Computed values

[r²SCAN] tristrontium dibismuthide in R-3c, #167: ΔEf = -1.0 eV atom⁻¹
[r2SCAN+rVV10] Sr3BeN2O in P4/mmm, (110) surface, 7.9 Å film: ionization energy = 2.9 eV
[optB88-vdW] Ga5PdSc3 in P-62m, #189, Pb_Ga (12-fold site), 20% Pb doping: electronic density of states near the Fermi level (within about 0.4 eV) = 0.444 states/eV per atom
[r²SCAN] TlInTiF6 in Cm, (010) surface, 9.1 Å film: mean nearest-neighbor separation = 2.025 Å, geometric slab thickness excluding atomic radii = 8.817 Å, shortest nearest-neighbor distance = 1.797 Å
[r²SCAN] AlPtMnTi in F-43m, #216: ΔEf = -0.7 eV atom⁻¹
[optB86b-vdW] Cu2Ti(10-10) slab in P6/mmm, #191, slab thickness = 14.5 Å: electron work function = 4.9 eV
[HISS+SOC] Nb5Ni, (010) film, about 13 Å thick ({110} on the underlying cubic axes), with Ti for the outermost Nb: electronic density of states near the Fermi level (within about 0.2 eV) = 0.974 states/eV per atom
[WC] AuAgCoY8 in Cm, #8: mean atomic volume = 25 Å^3/atom